formula  case  theory  remark  result
clean Cu(110) surface  MoCl5 adsorbed on a full inhibitor layer of (dimethylamino)trimethylsilane (bound by SiMe3(NMe2) → SiC5H14N* + ½ H2; 1.9 per nm²), 1.08 nm² supercell  r2SCAN+rVV10  the inhibitors move aside, over an unknown barrier  shortest distance from the molecule's Cl to the surface's Cu 2.22 Å; height of the precursor's Mo above the undisturbed layer's top heavy atom -2.7 Å; net Bader charge of the adsorbed molecule -1.38 e
amorphous HfO2 with 6.7 F per nm²  HfCl4 adsorbed on a full inhibitor layer of aniline (bound by aniline → aniline*; 3.3 per nm²), less one molecule per cell,, 1.19 nm² cell  transition-state theory on HSE06-D3(BJ)//r2SCAN+rVV10  not checked against measurements; it binds more strongly between the inhibitors; one patch of a glass that a learned potential made; the slab has a lower form; with estimated vibrations  Arrhenius activation energy of molecular desorption (250 °C) 1.59 eV; log10 of the rate constant of molecular desorption in s⁻¹ (150 °C) -1.0; log10 of the rate constant of molecular desorption in s⁻¹ (250 °C) 2.6; log10 of the rate constant of molecular desorption in s⁻¹ (350 °C) 5.1
clean W(110) surface  reaction HfCl4 → HfCl3* + Cl* at a full inhibitor layer of CF3C2H4SH (bound by CF3C2H4SH → C3H4SF3* + ½ H2; 6.1 per nm²), 10 Pa gas pressure, 1.48 nm² cell  transition-state theory on r2SCAN+rVV10  not checked against measurements; a higher saddle may lie on the way; an inhibitor lifts off the surface, over an unknown barrier; from a constrained structure, not a true saddle; includes a rearrangement of the surface; the inhibitors move aside, over an unknown barrier; the top may be a constrained point on the way into the layer; with estimated vibrations  Arrhenius activation energy of the reaction from the adsorbed state (250 °C) 2.81 eV; log10 of the prefactor of the reaction from the adsorbed state in s⁻¹ (250 °C) 11.3; log10 of the rate constant of the reaction from the adsorbed state in s⁻¹ (250 °C) -15.8; log10 of the reaction probability per collision (250 °C) -29.9
bare cubic TaN(100), distorted  reaction [C6H6N]* + Ta(NMe2)5 → NMe2* + [C6H6N]Ta(NMe2)4* (Ta(NMe2)5 = pentakis(dimethylamido)tantalum) at a full inhibitor layer of aniline (bound by aniline → C6H6N* + ½ H2; 3.9 per nm²), 1.54 nm² cell, gas at 10 Pa  transition-state theory on r2SCAN+rVV10  not checked against measurements; from a constrained structure, not a true saddle; its electronic state is in doubt; the ideal slab's distortion is peculiar to this cell; with estimated vibrations  log10 of the prefactor of the reaction from the adsorbed state in s⁻¹ (250 °C) 10.2; log10 of the rate constant of the reaction from the adsorbed state in s⁻¹ (250 °C) -63.3
Cu2O(100) with 5.6 bridging OH per nm² (a model of copper's native oxide), carrying the product of O-H* + Mo(NtBu)2(NMe2)2 → O-Mo(NtBu)2(NMe2)* + HNMe2  H2 adsorbed, 1.43 nm² supercell  HSE06-D3(BJ)//r2SCAN+rVV10  not checked against measurements  molecular adsorption energy (negative if bound) -0.12 eV
bare TiN(100) slab  reaction [CH3O]* + Mo(cht)(CO)3 → [CH3O]Mo(cht)(CO)2* + CO (Mo(cht)(CO)3 = tricarbonyl(cycloheptatriene)molybdenum) at a full inhibitor layer of trimethoxy(propyl)silane (bound by Si(nPr)(OMe)3 → SiC5H13O2* + CH3O*; 1.7 per nm²), less one molecule per cell,, 10 Pa gas pressure, 1.78 nm² cell  transition-state theory on rev-vdW-DF2//r2SCAN+rVV10  not checked against measurements; a spectator ligand has slipped on or left its metal; an unconfirmed saddle; the separated products may be too high; with estimated vibrations  log10 of the net rate per site in s⁻¹, ignoring competing reactions (150 °C) -6.4; log10 of the net rate per site in s⁻¹, ignoring competing reactions (250 °C) -4.3; log10 of the net rate per site in s⁻¹, ignoring competing reactions (350 °C) -3.5
clean Ru(0001) surface  tricarbonyl(trimethylenemethane)ruthenium adsorbed on a full inhibitor layer of phenylphosphonic acid (bound by PhPO3H2 → PC6H6O3* + ½ H2; 1.9 per nm²), 10 Pa gas pressure, 1.57 nm² cell  transition-state theory on rev-vdW-DF2//r2SCAN+rVV10  not checked against measurements; with estimated vibrations  log10 of the equilibrium fractional coverage by the intact molecule, ignoring reactions (250 °C) -9.2
model Ru native oxide: disordered RuO2 overlayer on Ru(0001), 3.8 OH per nm²  dichlorobis(cyclopentadienyl)hafnium adsorbed, 1.57 nm² supercell  rev-vdW-DF2//r2SCAN+rVV10  not checked against measurements; includes a rearrangement of the surface; its electronic state is in doubt; one patch of a glass that a learned potential made  molecular adsorption energy (negative if bound) -1.23 eV
amorphous SiO2 with 4.1 OH/nm²  reaction O-[C3H9Si]* + Cu(hfac)2 → O-Cu(hfac)* + [C3H9Si]hfac (Cu(hfac)2 = bis(hexafluoroacetylacetonato)copper) at a full inhibitor layer of (dimethylamino)trimethylsilane (bound by SiMe3(NMe2) + H* → SiC3H9* + C2H7N; 2.8 per nm²), less one molecule per cell,, 1.45 nm² supercell  r2SCAN+rVV10  not checked against measurements; one patch of a glass that a learned potential made; the slab has a lower form  reaction energy (from the separated reactants to the adsorbed products) 0.69 eV; reaction energy (from the separated reactants to the separated products) 1.41 eV
amorphous Al2O3 with 7.2 OH/nm²  reaction O-H* + Si(nPr)Cl3 → O-Si(nPr)Cl2* + HCl (Si(nPr)Cl3 = trichloro(propyl)silane), 10 Pa gas pressure, 1.11 nm² cell  transition-state theory on rev-vdW-DF2//r2SCAN+rVV10  this method missed its lab check on sticking probabilities; a lower path may exist; an adduct forms first, over the path's highest saddle; includes a surface proton's move; one patch of a glass that a learned potential made; other bonds change too; the slab has a lower form  log10 of the net rate per site in s⁻¹, ignoring competing reactions (150 °C) 2.1; log10 of the net rate per site in s⁻¹, ignoring competing reactions (250 °C) 1.3; log10 of the net rate per site in s⁻¹, ignoring competing reactions (350 °C) 0.7; log10 of the net rate per site in s⁻¹, ignoring competing reactions (450 °C) 0.4